Simulation summary

At the r2SCAN meta-GGA level, a neutral Ni-site vacancy (V_Ni) in filled beta-Mn-type Mo3Ni2N (calculated in a cell of 24 atoms) shows a mean outward shift of the defect site's first shell of neighbours of 0.002 Å and a largest shift of a host atom of 0.069 Å. At the r²SCAN-L level, DyRh2Si2 (space group I4/mmm, #139) shows a density of states within about 0.4 eV of the Fermi level of 0.750 states/eV per atom, a spin polarisation near the Fermi level of -46.27 % and a largest spin moment on one atom of 4.479 μB. Experiment gives it an ordered moment of 9.9 μB (for Dy, neutron diffraction). According to DFT (PBEsol), CdZnGe2O6 (space group C2/c, #15) has a bulk modulus of 84 GPa. According to DFT (PBEsol), the (001) surface of BiGaO3 (space group Pcca) (19.8 Å film) has an ionization energy of 4.9 eV. At the r2SCAN meta-GGA level, the (110) facet of MgAgSn (space group F-43m, #216) (film thickness 13.7 Å) shows a work function of 4.3 eV. At the TM level, Cl on the Se site (Cl_Se) (site 4 of 4) in TiSnPt2Se8 (space group P-1, #2) (sublattice concentration 1/16) shows a density of states within about 0.4 eV of the Fermi level of 0.256 states/eV per atom. According to PET-OMat-S (machine-learned potential), the (010) facet of CaNi2In2 (space group C2/m, #12) (film thickness 9.9 Å) has a surface energy of 0.9 J/m2. According to r2SCAN meta-GGA, the neutral Au self-interstitial (Au_i) in CaAu7 (space group Fm-3m, #225) (calculated in a cell of 32 atoms) has a largest shift of a host atom of 0.543 Å. According to HSEsol, the (11-20) facet of Y2ScN3 (space group P-3m1, #164) (film thickness 6.7 Å) has a calculated smallest direct gap of 1.996 eV. At the WC level, the (100) facet of CaAu2GaGe (space group P4/nmm, #129) (film thickness 6.4 Å) shows a density of states within about 0.2 eV of the Fermi level of 0.605 states/eV per atom. According to DFT (PBEsol), F on the O site (F_O) (site 11 of 14) in lanthanum disilicate (space group P1, #1) (sublattice concentration 1/28) (remark: doubtful: two programs disagree under PBEsol) has a net spin moment of the cell of 1 μB. At the r2SCAN meta-GGA level, ZrHfPd2 (space group Cmmm) shows a volume of 18 Å³/atom.